Calculated properties

Ba₄PbO₅ [I4, no. 79] | HSE06 | calculated lowest direct bandgap: 3.805 eV
Rb₂CaMgSb₂ [P-4m2, no. 115] | MS2 | calculated lowest direct bandgap: 1.618 eV
CdAl2O4 [P21/m], +2% biaxial strain in the (001) plane, other dimensions held | HSE06 | calculated lowest direct bandgap: 4.126 eV
Al₅P₂AsSb₂ [R3m, no. 160] | GW (G₀W₀@r²SCAN) | calculated lowest direct bandgap: 1.403 eV
C₁₆H₆Cl₂N₄ [P2₁/c, no. 14], at 4 GPa | RS-DDH | calculated lowest direct bandgap: 2.561 eV
C₁₀H₁₂As₂O₄ [P-1, no. 2] | HSE06+D3(BJ) | calculated lowest direct bandgap: 4.989 eV
RbSrRhF₆ [F-43m, no. 216] | GW (G₀W₀@r²SCAN) | calculated lowest direct bandgap: 6.207 eV
MgHgZn₂TeSe₃ [Cm, no. 8] | r2SCAN | calculated lowest direct bandgap: 1.298 eV